Simulation summary

Task: estimate the DFT (LDA) result for the (001) surface of VIr2 (space group I41/amd) (11.5 Å film) (remark: doubtful: it includes the strain energy of another functional's geometry).
Answer: surface energy 3.74 J/m²

Task: estimate the BEEF-vdW result for the (100) surface of PdAuAg (space group C2) (6.9 Å film) (remark: doubtful: it includes the strain energy of another functional's geometry).
Answer: surface energy 0.91 J/m²

Task: estimate the BEEF-vdW result for a (101)-oriented surface of WFe$_{5}$Al$_{4}$ intermetallic (space group P4/mmm) (11.3 Å thick film) (remark: doubtful: it includes the strain energy of another functional's geometry).
Answer: surface energy 2.51 J/m²

Q: What does rMS-RPBEl give for a (110)-oriented surface of Mn$_{2}$FeSn intermetallic (space group F$\bar{4}$3m) (8.4 Å thick film) (remark: doubtful: it includes the strain energy of another functional's geometry)?
A: The surface energy is 0.92 J/m².